DFT results

According to DFT-LDA, HfSiC$_{2}$ (#8) (-1% equibiaxial strain in (001)) has a lattice parameter a of 26.58 angstrom, a length of lattice vector b of 3.169 angstrom, a lattice constant c of 5.577 angstrom, a volumetric mass density of 8.310 g/cc, an avg. NN distance r$_{NN}$ of 1.960 angstrom and a shortest center-to-vertex distance in the Hf coordination polyhedron of 2.081 angstrom.
According to DFT (PBEsol), a 2D form of GeSe (biaxial in-plane strain ε = -2%) has a frequency of the lowest Γ-point optical mode (negative values denote imaginary frequencies) of 74.40 1/cm.